Crystal	Symmetry	System	Theory	Remark	Result
CrHfAs2	P-3m1	-1% biaxial strain in the (0001) plane	HSEsol	-	theoretical band gap 0.0 eV
GaBNSb	No. 26	-	r2SCAN	-	density ρ 5.210 g/cm^3; mean distance to the closest neighbouring atom 1.907 Å; lattice parameter a 3.229 Å; lattice parameter b 8.729 Å; lattice parameter c 4.891 Å; average Sb-site bond length (2 nearest neighbors) 2.622 Å
intermetallic SrPb$_2$Bi	No. 123	-0.8% biaxial strain in the (110) plane	HSE06	-	average volume per atom 31 Å^3/atom
AgMn$_2$GaTe$_4$ (silver manganese gallium telluride)	No. 121	-	PBEsol+DMFT	not the ground state	largest persistent d-electron local moment in the paramagnet 4.804 Bohr magnetons; largest instantaneous d-shell magnetic moment 4.825 Bohr magnetons